| crystal | space group | system | theory | remark | result |
|---|---|---|---|---|---|
| BiLa7Sb2N2 | I4/mmm | - | HSE06 | - | density of states within about 0.4 eV of the Fermi level 0.623 states/eV per atom |
| Sr2Au4AgSn3 | P-4m2 | neutral Au-on-Sn antisite (4-fold site), 30-atom cell, from the pure elements | HSE06 | doubtful: it includes the strain energy of another functional's geometry | formation energy 0.8 eV |